First-principles data

We ran PBEsol on Ca3SbBr3 [Pm-3m] and found that its calculated maximum gap around the Fermi energy is 1.483 eV and its calculated occupied-unoccupied gap is 1.483 eV. We ran HISS on C substituting for Ge in SnGeSi6 [Pmm2] (1 in 4) and found that its calculated maximum gap around the Fermi energy is 0.833 eV and its calculated occupied-unoccupied gap is 0.833 eV. We ran HISS on the neutral point defect V_Al (site 2 of 3) in ordered In0.4Al0.6N [R3m, rhombohedral] (40 atoms/cell) and found that its calculated maximum gap around the Fermi energy is 1.031 eV, its calculated occupied-unoccupied gap is 0.944 eV, its net magnetic moment of the simulation cell (spin only) is 3 μ_B and its highest spin moment of any atom is 0.697 μ_B. When PrZnSbO [P4/nmm, tetragonal] is calculated with TPSSh, the calculated maximum gap around the Fermi energy is 0.651 eV, the calculated occupied-unoccupied gap is 0.651 eV and the highest spin moment of any atom is 1.883 μ_B.